Compound & Space group & System & Theory & Remark & Result \\
\hline
Al(CH2CHCH2)I(a) → Al(CH2CHCH2)(a) + I(a) on NiAl(110)-Al/Ni & - & - & r2SCAN+rVV10//rev-vdW-DF2 & this method puts whole depositions too far uphill & ΔE of reaction with adsorbates at infinite separation -0.10 eV \\
InAs (F-43m) with Be on 1.56% of the In sites (2.8×10²⁰ cm⁻³) & - & periodic array of neutral dopants, at the undoped r2SCAN+rVV10 lattice, no spin-orbit coupling & LAK on r2SCAN geometries & not checked against measurements & rms hole–defect scattering matrix element of the dopant multiplied by supercell volume Ω, for q = 0.45 Å⁻¹ at 0.17 eV from the valence band maximum 18 eV Å³ \\
β-ZrF4(-111) surface & - & reaction Zr(CO)* + 4 F* → Zr vacancy + ZrF4(CO)(g) at a top Zr atom (originally bonded to 6 F), 1.80 nm² cell & r2SCAN+rVV10 & not checked against measurements & energy to desorb the etch product 2.67 eV \\
TiN/Al0.67Sc0.33N/TiN stack in short circuit ((0001)-oriented wurtzite film, Ti-terminated (111) electrodes) & - & 16 cation planes thick, ordered alloy with zigzag chains of the rarer cation, rock-salt TiN strained to fit the film, abrupt single-domain model & TASK on r2SCAN+rVV10 geometries & the same calculation in r2SCAN+rVV10 missed its lab check; the electrode is strained by up to 5.6%; includes any change in the interface's bonding & electron barrier change ΔΦ_n upon polarization switching (away from the electrode minus toward it) -1.22 eV \\
boron-doped wurtzite AlN (16.7% of cation sites) & - & (0001) film at +3% biaxial strain, one quasi-random Al40B8N48 cell & r²SCAN & not checked against measurements & ε_⊥^S (static, E ⊥ c) 9.53; κ_33 (static, fixed strain) 10.40 \\
freestanding (110) film of cubic-phase CeO2 (fluorite, space group Fm-3m) with a thickness of 8 cation layers & - & with 2 × (O replaced by NH) on each face per 42 Å² cell & r2SCAN+rVV10 & not checked against measurements & layer-averaged bond length for cation layer 1 (layer 1 outermost, both faces averaged) 2.303 Å; layer-averaged bond length for cation layer 2 (layer 1 outermost, both faces averaged) 2.368 Å; layer-averaged bond length for cation layer 3 (layer 1 outermost, both faces averaged) 2.350 Å; layer-averaged bond length for cation layer 4 (layer 1 outermost, both faces averaged) 2.350 Å \\
hcp Ru(0001) with one adsorbed N atom per cell & - & 101 Å² surface cell & r²SCAN & - & average Ru-N bonding distance, added atoms to substrate atoms 1.92 Å \\
amorphous InGaZnO4 of low density (5.53 g/cm³) & - & O atom (bonded to 3 In; to 4 In without the defect; 2.38 Å from the defect) at an O vacancy (charge 0; the missing O was bonded to 3 In and 1 Ga; nearest metals In at 1.7 Å, Ga at 1.8 Å, In at 2.4 Å, In at 2.6 Å and Zn at 3.3 Å) & r²SCAN & such values missed their lab check; a learned potential made the glass & ¹⁷O quadrupole coupling C_Q (eQV_zz/h) 4.60 MHz; η_Q 0.88 \\
gaseous GaMe(OH)2 & - & name: dihydroxo(methyl)gallium & B2GP-PLYP-D3(BJ)//ωB97X-D3(BJ) & not checked against measurements & vertical ionization energy 11.09 eV; adiabatic ionization potential 9.95 eV; electron affinity (adiabatic) 0.13 eV; anion VDE 1.14 eV \\
Si & Fd-3m & ordered alloy with As on 1 of 16 Si sites, neutral Si15As cell of symmetry F-43m, in shear on (111) along [11-2], other stresses relaxed & r²SCAN & - & shear stress based on instantaneous area at a shear strain γ of 38.5% 8.69 GPa; shear stress based on instantaneous area at a shear strain γ of 42% 8.65 GPa; shear stress based on instantaneous area at a shear strain γ of 45.5% 8.63 GPa; shear stress based on instantaneous area at a shear strain γ of 49% 7.79 GPa \\
wurtzite CdS & - & substitutional As on the S site (As_S) & r2SCAN+rVV10 & - & QTAIM charge of the As atom with the defect in the +3 charge state 0.36 e; QTAIM charge of the As atom with the defect in the -1 charge state -0.81 e \\
gas-phase reaction ZrCl4(NMe3) → ZrCl4 + NMe3 & - & - & a collision-limit estimate on ωB97M(2)//PBE0-D3(BJ) & not checked against measurements & log10 k_∞ (s⁻¹), upper bound, 200 °C 7.2; log10 k_∞ (s⁻¹), upper bound, 300 °C 9.1; log10 k_∞ (s⁻¹), upper bound, 400 °C 10.5 \\
single Ta atom on suspended single-layer 1T-ZrS2 with one V_S in the top face & - & - & RPBE on r2SCAN+rVV10 geometries & the same calculation in r2SCAN+rVV10 missed its lab check; a lower state that displaces an atom of the sheet isn't counted & E_ads at the most favorable site, referenced to the isolated atom, positive for binding 5.57 eV; energy relative to an adatom on the pristine sheet at its deepest site -0.24 eV \\
stack of HfO2/SiO2 on Si0.5Ge0.5(001) strained to Si & - & interface 4, the lower (001) face of Si0.5Ge0.5 against SiO2 & HSE06 & one small model of the interface; the alloy is an ordered stand-in; this method missed its lab check & ΔE_V = E_V(Si0.5Ge0.5) − E_V(a-SiO2) 4.29 eV; ΔE_C = E_C(a-SiO2) − E_C(Si0.5Ge0.5) 2.45 eV \\
F on O's site in amorphous In-Ga oxide (In:Ga = 1:2) & - & mean over sites & DD-PBE0 & a learned potential made the glass; not checked against measurements & energy change on filling the oxygen vacancy from ½F2 (charge 0 before and +1 after, Fermi level at the conduction band edge, negative if favourable) -3.83 eV; energy change on filling the oxygen vacancy from ½F2 (charge +2 before and +1 after, Fermi level at the conduction band edge, negative if favourable) -5.07 eV \\
amorphous mixed oxide of indium, gallium and zinc in the atomic proportions 1:1:2 & - & In atom (with a share of the trapped electrons; neighbours O at 2.10, 2.15 and 2.23 Å; nearest metal Zn at 2.78 Å; 1.76 Å from the defect) at an O vacancy (charge 0; the missing O was bonded to 1 In and 2 Zn; nearest metals In at 1.8 Å, Zn at 1.8 Å, Zn at 2.2 Å, Zn at 2.8 Å and In at 3.4 Å) & r²SCAN & a learned potential made the glass & defect-induced increase in the s-electron population of the atom's sphere 0.14 \\
bare W(110) versus amorphous Si3N4 with surface densities of 4.3 nm⁻² NH2 and 4.3 nm⁻² NH & - & initial uptake of bis(cyclopentadienyl)dimethylhafnium after the inhibitor acetylacetone (enol) (100 Pa; a full layer wherever it stays), precursor at 10 Pa & transition-state theory on r2SCAN+rVV10 (no better than guessing on published processes) & this method missed its lab check on sticking probabilities; first steps on ideal surfaces, not a film's selectivity; one patch of a glass that a learned potential made; the slab has a lower form; this approach missed its lab check on selectivity; uptake on W(110) is rough & orders of magnitude by which uptake on W(110) is faster than on Si3N4 at 150 °C -18.8; orders of magnitude by which uptake on W(110) is faster than on Si3N4 at 250 °C -15.4; orders of magnitude by which uptake on W(110) is faster than on Si3N4 at 350 °C -13.2 \\
ferroelectric LiNbO3 & - & substitutional F on the O site (F_O) & DD-RSH-CAM & a further charge may be stable; this method missed its lab check & q_max (stable charge states) 1 e; lowest stable charge state 0.00 e \\
isolated system of one neutral molybdenum atom and one neutral lead atom & - & lowest electronic state found, positive if the Pb end is positive & scalar-relativistic r2SCAN & - & dipole moment with the atoms 0.9 Å apart -5.17 D; dipole moment with the atoms 1 Å apart -5.57 D; dipole moment with the atoms 1.1 Å apart -5.86 D; dipole moment with the atoms 1.2 Å apart -5.56 D; dipole moment with the atoms 1.3 Å apart -4.76 D; dipole moment with the atoms 1.4 Å apart -1.45 D \\
2H-MoSe2 & P63/mmc & Cr on Mo's site & r2SCAN+rVV10 with HSE06 band edges & this method missed its lab check & lowest stable charge state -1 e \\
Al(C2H5)3* → Al(C2H5)2* + C2H5* on Al/Sc-terminated Al3Sc(111) & - & - & harmonic transition-state theory on r2SCAN+rVV10//rev-vdW-DF2 & the same calculation in rev-vdW-DF2 missed its lab check on barriers & lg(k_fwd/s⁻¹) at 200 °C 10.6; lg(k_fwd/s⁻¹) at 300 °C 10.9; lg(k_fwd/s⁻¹) at 400 °C 11.0; base-10 logarithm of the per-site reverse rate constant in s⁻¹ at 300 °C and unit coverages 7.3; log10 of the probability of reaction per surface impingement from the gas at 300 °C 0.0 \\
C & Fd-3m & in shear on (110) along [1-10], other stresses relaxed & HSE06 on r2SCAN geometries & the same calculation in r2SCAN missed its lab check; another distortion may set in much earlier & theoretical strength in shear τ_th (estimated at the strain of the r²SCAN stress peak) 149.2 GPa \\
In-Ga-O in the amorphous phase (In:Ga at. ratio 3:1) & - & O atom (bonded to 4 In at 2.09 to 2.39 Å), defect-free, quenched sample 1 & r2SCAN with semicore states & such values missed their lab check; a learned potential made the glass & ¹⁷O quadrupole coupling C_Q (eQV_zz/h) 3.03 MHz \\
the gas-phase ion-pair formation e⁻ + AlMe(SH) → AlMe⁺ + SH⁻ + e⁻ & - & - & CCSD(T)//ωB97X-D3(BJ) & not checked against measurements & thermochemical threshold at 0 K 8.12 eV \\